{"compound": "H_i near the SiO2/Si0.75Ge0.25(110) interface, Si0.75Ge0.25 coherently strained to Si", "system": "0.1 Å into the Si0.75Ge0.25 from interface 2, bonded to 1 O at charge +1, bonded to 1 Si at charge -1", "method": "TASK", "remark": "one site in one model; its depth differs with its charge; the same calculation in HSE06 missed its lab check", "(+1/-1) charge transition level above the VBM of Si0.75Ge0.25 [eV]": 0.22}
{"compound": "O vacancy with added H near the interface of HfO2/SiO2 on Si0.75Ge0.25(001) strained to Si", "system": "within the amorphous SiO2 network, 0.1 Å beyond interface 1, where the upper (001) surface of Si0.75Ge0.25 joins it", "method": "HSE06", "remark": "one site in one model; a metastable level; this method missed its lab check", "(+1/0) charge transition level above the VBM of Si0.75Ge0.25 [eV]": 0.65, "(0/-1) charge transition level above the VBM of Si0.75Ge0.25 [eV]": 0.57}
{"compound": "V_Si near the interface of Si0.75Ge0.25 grown pseudomorphically on Si(001)", "system": "0.7 Å into the Si from interface 1, at a site bonded to 4 Si", "method": "HSE06", "remark": "one site in one model; one charge is only metastable; a nearby site is lower; a lower state of another sort isn't counted; this method missed its lab check", "(+2/+1) charge transition level above the VBM of Si0.75Ge0.25 [eV]": -0.22, "energy from the +2/+1 defect transition level up to the Si0.75Ge0.25 CBM [eV]": 1.13, "Et − Ev (+2/+1), Si [eV]": 0.04, "distance of the (+2/+1) trap level below EC of Si [eV]": 1.08, "(+1/0) charge transition level above the VBM of Si0.75Ge0.25 [eV]": -0.09, "energy from the +1/0 defect transition level up to the Si0.75Ge0.25 CBM [eV]": 1.00}